First-principles data

Crystal, Symmetry, Functional, Formation energy from the elements [eV per atom]
Hf3Li2O7, P63, HSE06, -3.25
Ce3Ga2B12, I41/amd, r2SCAN, -0.60